GGA-PBE predicts that an In_Al center in PtCuAl4 intermetallic (I422, No. 97) (6.25% In) has an average DOS within approximately ±0.4 eV of the Fermi level of 0.375 states/eV per atom.